1. gaseous Mn(OH)(acac), name: (acetylacetonato)(hydroxo)manganese: G0W0@ωB97X-D3(BJ)//ωB97X-D3(BJ) (remark: not checked against measurements) vertical ionization energy from occupied level 37 (counted from the HOMO, degenerate levels as one) 28.9 eV, vertical ionization energy from occupied level 38 (counted from the HOMO, degenerate levels as one) 31.7 eV
2. gaseous Fe(iPr-amd), name: (N,N'-diisopropylacetamidinato)iron: G0W0@ωB97X-D3(BJ)//ωB97X-D3(BJ) (remark: not checked against measurements; a ground state's spin is unsure) vertical ionization energy from occupied level 37 (counted from the HOMO, degenerate levels as one) 18.8 eV, vertical ionization energy from occupied level 38 (counted from the HOMO, degenerate levels as one) 20.2 eV, vertical ionization energy from occupied level 39 (counted from the HOMO, degenerate levels as one) 22.3 eV, vertical ionization energy from occupied level 40 (counted from the HOMO, degenerate levels as one) 23.5 eV, vertical ionization energy from occupied level 41 (counted from the HOMO, degenerate levels as one) 23.5 eV, vertical ionization energy from occupied level 42 (counted from the HOMO, degenerate levels as one) 25.0 eV